DFT results

At the RPBE on rescaled rev-vdW-DF2 geometries level, a single Pd-for-Nb substitution 1.2 Å under the terminating Si plane of NbSi₂(101̄2) (remark: the same calculation in rev-vdW-DF2 missed its lab check on pure metals) shows a Pd_Nb defect formation energy with chemical potentials from solid Pd and solid Nb of 0.50 eV and an energy change on moving the impurity to this site from an equivalent site 4.1 Å below the surface of -1.22 eV.
At the BEEF-vdW on rescaled rev-vdW-DF2 geometries level, the Si/Ti-terminated (131) surface of C54-structured TiSi₂ containing one Zn-on-Si point defect at a depth of 4.6 Å (c > b > a cell setting) (remark: the same calculation in rev-vdW-DF2 missed its lab check on pure metals) shows a Zn_Si defect formation energy with chemical potentials from solid Zn and solid Si of 1.14 eV.
At the RPBE on r2SCAN geometries level, B on Ti's site in amorphous Ru50Ti50 (mean over sites) (remark: not checked against measurements; a learned potential made the glass; only 1 site gave a value) shows an E_sub (vs. bulk B and bulk Ti) of 1.28 eV.
At the r2SCAN+rVV10 on rescaled rev-vdW-DF2 geometries level, Nb in place of one Mo atom in the top plane of the stepped Mo(321) surface (remark: the same calculation in rev-vdW-DF2 missed its lab check on pure metals) shows a Nb_Mo defect formation energy with chemical potentials from solid Nb and solid Mo of -0.50 eV and an energy change on moving the impurity to this site from an equivalent site 4.0 Å below the surface of -0.10 eV.
At the RPBE on rescaled rev-vdW-DF2 geometries level, Ti on one N site 2.1 Å below the TiN(100) surface (structural relaxation displaces titanium from the site) (remark: the same calculation in rev-vdW-DF2 missed its lab check on pure metals; metastable, as a structure with a displaced host atom lies over 1 eV lower) shows a defect formation energy of substitutional Ti at N site, referenced to elemental solid Ti and gaseous NH₃ minus 3/2 H₂ of 8.41 eV.
According to RPBE on r2SCAN geometries, Re on Zr's site in amorphous Ru50Zr50 (mean over sites) (remark: not checked against measurements; a learned potential made the glass; only 1 site gave a value) has an E_sub (vs. bulk Re and bulk Zr) of 1.91 eV.
According to BEEF-vdW on rescaled rev-vdW-DF2 geometries, Rh in place of one Si atom 0.6 Å below the Si-terminated hexagonal MoSi2(10-11) surface (remark: the same calculation in rev-vdW-DF2 missed its lab check on pure metals) has a Rh_Si defect formation energy with chemical potentials from solid Rh and solid Si of 0.50 eV and an energy change on moving the impurity to this site from an equivalent site 4.5 Å below the surface of -0.97 eV.